DFT results

Task: estimate the PET-OMAD-S (machine-learned potential) result for calcium pyroniobate [C2/m, No. 12].
Answer: shear modulus (Hill average) 30.13 GPa, Young's modulus (Hill average) 81.39 GPa, Poisson's ratio (Hill average) 0.351, longitudinal speed of sound in a polycrystal 6.031 km/s, transverse speed of sound in a polycrystal 2.893 km/s and elastic Debye temperature 385.5 K